Q: What does RPBE on rescaled rev-vdW-DF2 geometries give for interstitial F in the subsurface of Co/Si-terminated CoSi(100) (weakest-bound F at 5.1 atoms/nm² (4/cell), most stable site at 2.15–4.3 Å depth, others still adsorbed) (remark: the same calculation in rev-vdW-DF2 missed its lab check on pure metals; metastable, as a structure with a displaced host atom lies lower)?
A: The relative energy vs. surface F is 5.69 eV.